{"formula": "HfAuF6", "sg": "Fm-3m", "xc": "PET-MAD-S 1.6 (machine-learned potential)", "elastic stiffness constant C11 [GPa]": -26.37, "elastic stiffness constant C12 [GPa]": 121.0, "elastic stiffness constant C44 [GPa]": -0.29}
{"formula": "Sn2HfPbO6", "sg": "P4mm", "xc": "DFT-r2SCAN", "electron effective mass [mₑ]": 0.35}
{"formula": "CH2ClI", "sg": "Pna21", "case": "+0.5% biaxial strain in the (001) plane", "xc": "HSE06+D3(BJ)", "electron effective mass [mₑ]": 1.31}
{"formula": "C14H24CoN2O15P4", "sg": "C2/c, monoclinic", "xc": "TASK", "net magnetic moment μ [μB/atom]": 0.05}
{"formula": "CoSn", "sg": "Pm-3m", "case": "on the lattice of CoAl", "xc": "LDA+SOC", "electronic DOS in a window of about ±0.2 eV centered on the Fermi energy [states/eV per atom]": 0.729, "avg. Fermi velocity v_F [10⁵ m/s]": 4.043}
{"formula": "BaNiO2", "sg": "Cmcm, orthorhombic", "case": "+2.4% biaxial strain in the (100) plane, other dimensions held", "xc": "r2SCAN50", "calculated electronic band gap [eV]": 6.74}
{"formula": "Nb5CuAl4", "sg": "P4/mmm, tetragonal", "case": "+1.6% biaxial strain in the (110) plane", "xc": "optPBE-vdW", "atomic volume [Å^3/atom]": 16.7}
{"formula": "Mg2AlBiO6", "sg": "R3, rhombohedral", "case": "+1.6% biaxial strain in the (0001) plane, other dimensions held", "xc": "DFT-HSE06", "calculated electronic band gap [eV]": 3.02}